DFT results

| Crystal | Case | Functional | Remark | Ga 2p XPS binding energy shift vs. the mean over Ga atoms in the defect-free film [eV] |
|---|---|---|---|---|
| amorphous InGaZnO4 | Ga atom (with a share of the trapped electrons; neighbours O at 1.87, 1.88 and 1.93 Å; nearest metal In at 2.66 Å; 2.78 Å from the defect) at interstitial H (charge -1; as a hydroxyl; nearest metals Zn at 2.4 Å, Zn at 2.4 Å, Zn at 2.5 Å, In at 2.7 Å and Ga at 2.8 Å) | LAK ΔSCF on r²SCAN geometries | not checked against measurements; a learned potential made the glass; metals trap two of the electrons, and in HSE06 such forms are almost never as stable as charge +1; includes a lasting rearrangement of the glass; without the cell's charged background, about 0.2 eV higher per unit of positive charge | -0.25 |